Computed values

At the DFT (LDA) level, silicon carbide (space group Cm) (remark: doubtful: it includes the strain energy of another functional's geometry) shows a formation energy of 0.49 eV/atom. In the lab, SiC (phase not stated) shows a formation enthalpy of -66.2 kJ/mol (298 K).

According to DFT (r2SCAN), Rb2NaRhBr6 (space group P-3m1) has a formation energy of -1.51 eV/atom.

At the SevenNet-0+D3(BJ) (machine-learned potential) level, Sb2OSSe (space group C2/m) shows a formation energy of -0.67 eV/atom.

At the MACE-MPA-0 (machine-learned potential) level, Sc2NiAs (space group Amm2) shows a formation energy of -0.91 eV/atom.

According to r2SCAN+rVV10, MgCoO3 (space group R-3) (remark: doubtful: it includes the strain energy of another functional's geometry) has a formation energy of -1.89 eV/atom.

At the DFT (PBEsol) level, Ba2LuScAu2Te6 (space group C2/m) shows a formation energy of -1.16 eV/atom.

According to DFT (r2SCAN), Ag2GeTe3 (space group Cc) has a formation energy of -0.09 eV/atom.

At the WC level, Pd6MgIn (space group Cmmm) (remark: doubtful: it includes the strain energy of another functional's geometry) shows a formation energy of -0.46 eV/atom.

According to OFR2, YIrPtSi2 (space group P4/nmm) (remark: doubtful: it includes the strain energy of another functional's geometry) has a formation energy of -1.13 eV/atom.

At the hybrid DFT (HSE06) level, W2CoRuCu3Ni (space group C2/m) (remark: doubtful) shows a formation energy of 0.34 eV/atom.

According to DFT (r2SCAN), Ni2SnSb (space group Pmmn) has a formation energy of -0.25 eV/atom.

At the DFT (PBEsol) level, FeCo3Pt4Ni6 (space group Pm) shows a formation energy of 0.03 eV/atom.

According to DFT (LDA), TlPtAsO6 (space group P312) (remark: doubtful: it includes the strain energy of another functional's geometry) has a formation energy of -1.23 eV/atom.

According to MACE-MPA-0 (machine-learned potential), NiPd7Cu2Ag2 (space group P1) has a formation energy of 0.00 eV/atom.

According to MACE-MPA-0 (machine-learned potential), Ta4N5 (space group I4/m) has a formation energy of -1.13 eV/atom.

According to DFT (r2SCAN), Ta3Ir2PdGaIn2 (space group Amm2) has a formation energy of -0.38 eV/atom.

At the SevenNet-l3i5 (machine-learned potential) level, LuPdPb (space group P-62m) shows a formation energy of -0.68 eV/atom.

According to DFT (r2SCAN), Sc2Co3Ga (space group P63/mmc) has a formation energy of -0.44 eV/atom.

According to hybrid DFT (HSE06), MnCoTe2 (space group P-4m2) (remark: doubtful: it includes the strain energy of another functional's geometry) has a formation energy of -0.35 eV/atom.

According to DFT (LDA), In4PbGe3Te4 (space group Pm) (remark: doubtful: it includes the strain energy of another functional's geometry) has a formation energy of -0.13 eV/atom.

At the DFT (PBEsol) level, Cd4O2SeS (space group I-4) shows a formation energy of -0.77 eV/atom.

According to r2SCAN+D3(BJ), TaTe3 (space group P21/m) has a formation energy of -0.34 eV/atom.

According to hybrid DFT (HSE06), Ti3Pt4Si4 (space group Immm) has a formation energy of -0.99 eV/atom.

At the AM05 level, HfZr2AlN (space group Cmcm) (remark: doubtful: it includes the strain energy of another functional's geometry) shows a formation energy of -1.03 eV/atom.

At the DFT (r2SCAN) level, La2Ru2Ga2C (space group C2/m) shows a formation energy of -0.62 eV/atom.

According to BEEF-vdW, FeAlO4 (space group I41md) (remark: not the ground state; doubtful: it includes the strain energy of another functional's geometry) has a formation energy of -1.80 eV/atom.

According to DFT (LDA), CaAg2TeSe4 (space group Imma) (remark: doubtful: it includes the strain energy of another functional's geometry) has a formation energy of -0.46 eV/atom.

At the PBEsol+D3(BJ) level, Mg6Zn2SeS5Te2 (space group Fmm2) (remark: doubtful: it includes the strain energy of another functional's geometry) shows a formation energy of -1.09 eV/atom.

According to DFT (PBEsol), Zr2Ta4Mo2Si3Ge (space group C2) has a formation energy of -0.52 eV/atom.

According to WC, ZrPt4HgAu3 (space group Fmm2) (remark: doubtful: it includes the strain energy of another functional's geometry) has a formation energy of -0.31 eV/atom.

According to DFT (PBEsol), Sc4Ag2CuAl (space group R-3m) has a formation energy of -0.32 eV/atom.

According to hybrid DFT (HSE06), Ba4AgGe (space group C2/c) (remark: doubtful: it includes the strain energy of another functional's geometry) has a formation energy of -0.29 eV/atom.